Simulation summary

At the r2SCAN+rVV10 with HSE06 band edges level, orthorhombic AlGaN2(100) [wurtzite (11-20)] contacted by tetragonal YSi2(103) (remark: this method failed a lab check: a barrier's change between two metals on one substrate) shows an electron barrier of 1.54 eV and a hole barrier of 2.85 eV.

According to r2SCAN+rVV10 with HSE06 band edges, tetragonal SnO(001) contacted by cubic ScAl3(100) (remark: this method failed a lab check: a barrier's change between two metals on one substrate) has an electron barrier of -0.06 eV and a hole barrier of 0.30 eV.

According to r2SCAN with HSE06 band edges, an YCu2/6H-SiC(0001) stack (remark: this method failed its lab check) has an electron barrier of 1.01 eV and a hole barrier of 1.90 eV.

At the r2SCAN with HSE06 band edges level, a Zr2Si/Si(110) stack, with interfacial Er (remark: this method failed its lab check; 4f levels left out) shows an electron barrier of 0.26 eV and a hole barrier of 0.86 eV.

According to r2SCAN with HSE06 band edges, a Ru2Si/Si(100) stack, with interfacial Hf (remark: this method failed its lab check) has an electron barrier of 0.49 eV and a hole barrier of 0.63 eV.

At the r2SCAN+rVV10 with HSE06 band edges level, zinc-blende BeTe(110) contacted by tetragonal MnIr(110) (remark: this method failed a lab check: a barrier's change between two metals on one substrate) shows an electron barrier of 1.37 eV and a hole barrier of 1.01 eV.

At the r2SCAN with HSE06 band edges level, a NiSi/Si(100) stack, with interfacial Sc (remark: this method failed its lab check) shows an electron barrier of 0.41 eV and a hole barrier of 0.71 eV.

According to r2SCAN+rVV10 with HSE06 band edges, orthorhombic MgB7(001) contacted by cubic HfRu(111) (remark: this method failed a lab check: a barrier's change between two metals on one substrate) has an electron barrier of 0.95 eV and a hole barrier of 1.20 eV.

At the r2SCAN with HSE06 band edges level, HfGe on O-terminated diamond(111) (remark: this method failed its lab check) shows an electron barrier of 3.60 eV and a hole barrier of 1.70 eV.

At the r2SCAN+rVV10 with HSE06 band edges level, 1L-SnSe2 on a Tl(10-10) electrode (remark: this method failed a lab check: a barrier's change between two contacts, against spectra) shows an electron barrier of 0.057 eV and a hole barrier of 1.378 eV.

At the r2SCAN with HSE06 band edges level, a Ru/BeTe(110) stack (remark: this method failed a lab check: a barrier's change between two contacts on one III–V crystal; this method failed a lab check: a barrier's change between two nitrides or other such compounds on Si or Ge) shows an electron barrier of 1.43 eV and a hole barrier of 0.98 eV.

According to r2SCAN+rVV10 with HSE06 band edges, cubic GaAs(100) contacted by monoclinic Ir4Si5(001) (remark: this method failed a lab check: a barrier's change between two metals on one substrate) has an electron barrier of 0.88 eV and a hole barrier of 0.42 eV.

According to r2SCAN with HSE06 band edges, BaSi6 on InAlAs2(110) (remark: this method failed its lab check) has an electron barrier of 0.47 eV and a hole barrier of 0.89 eV.

At the r2SCAN+rVV10 with HSE06 band edges level, monoclinic ZrSe3(001) contacted by C15 YRh2(110) (remark: this method failed a lab check: a barrier's change between two metals on one substrate) shows an electron barrier of 0.03 eV and a hole barrier of 0.92 eV.

At the r2SCAN+rVV10 with HSE06 band edges level, cubic Rb2SnCl6(111) contacted by rhombohedral MoB2(01-12) (remark: this method failed a lab check: a barrier's change between two metals on one substrate) shows an electron barrier of 0.20 eV and a hole barrier of 3.57 eV.

According to r2SCAN+rVV10 with HSE06 band edges, Al3Sc(111) bonded to LiF(001) has an electron barrier of 5.22 eV.

According to r2SCAN+rVV10 with HSE06 band edges, monoclinic ZrSe3(001) contacted by hexagonal Sm(0001) (remark: this method failed a lab check: a barrier's change between two metals on one substrate; 4f levels left out) has an electron barrier of 0.12 eV and a hole barrier of 0.83 eV.

According to r2SCAN+rVV10 with HSE06 band edges, hexagonal InGaO3(0001) contacted by bcc K(110) (remark: this method failed a lab check: a barrier's change between two metals on one substrate) has an electron barrier of -0.28 eV and a hole barrier of 3.58 eV.

According to r2SCAN with HSE06 band edges, a TiP/AlGaN2(10-10) stack (remark: this method failed its lab check) has an electron barrier of 0.74 eV and a hole barrier of 3.45 eV.

At the r2SCAN with HSE06 band edges level, an YNi/4H-SiC(0001) stack (remark: this method failed its lab check) shows an electron barrier of 1.09 eV and a hole barrier of 2.05 eV.

According to r2SCAN+rVV10 with HSE06 band edges, orthorhombic BaZnF4(010) contacted by rock-salt GdSb(100) (remark: this method failed a lab check: a barrier's change between two metals on one substrate; 4f levels left out) has an electron barrier of 0.52 eV and a hole barrier of 6.65 eV.

According to r2SCAN+rVV10 with HSE06 band edges, tetragonal ZrO2(001) contacted by tetragonal YSi2(001) (remark: this method failed a lab check: a barrier's change between two metals on one substrate) has an electron barrier of 1.02 eV and a hole barrier of 4.67 eV.

According to r2SCAN+rVV10 with HSE06 band edges, Rh(111) on Li2O(111) (antifluorite structure) has an electron barrier of 5.02 eV.

According to r2SCAN with HSE06 band edges, Zr2Si on Si(110), with segregated La (remark: this method failed its lab check) has an electron barrier of 0.25 eV and a hole barrier of 0.87 eV.